DFT results

vdW-DF3-opt1 run on HfPd2Si2(1 0 0) surface (space group I4/mmm, No. 139), 7.8 Å slab finished: electronic DOS in a window of about ±0.2 eV centered on the Fermi energy = 0.653 states/eV per atom
MS1 run on NbPd(1 0 0) surface (space group C2/m, No. 12), 4.5 Å slab (remark: doubtful) finished: electronic DOS in a window of about ±0.2 eV centered on the Fermi energy = 0.781 states/eV per atom
LDA run on Li2HCl(11-20) surface (space group R-3m, No. 166), 11.6 Å slab (remark: doubtful: it includes the strain energy of another functional's geometry) finished: surface energy σ = 0.43 J m-2
mBEEF run on MnPt2Se6, 2D slab finished: conduction band minimum below the vacuum level = 4.99 eV